Simulation summary

Q: What does PET-MAD-S 1.6 (machine-learned potential) give for monoclinic Ga2Ru8Ta5Zr (P2/m) (remark: doubtful)?
A: The excess enthalpy over a mechanical mixture of R-3m Zr3Ru4Ga and R-3m Ta3Ru4Ga is -11.88 meV atom⁻¹.

Task: estimate the PET-MAD-S 1.6 (machine-learned potential) result for Zr5TaRu8Ga2 (P2/m) (remark: doubtful).
Answer: excess enthalpy over a mechanical mixture of R-3m Zr3Ru4Ga and R-3m Ta3Ru4Ga -24.13 meV atom⁻¹